r²SCAN+rVV10 gives K₅YZr₃Se₈ [P3m1, trigonal] (remark: the magnetic order is undecided) a largest local moment of 0.26 μB, a μ0M of 0.03 T, a magnitude of the spin polarization at the Fermi level of 25 % and an energy of the lowest non-ferromagnetic order relative to the ferromagnetic state of 0.0 meV per magnetic atom.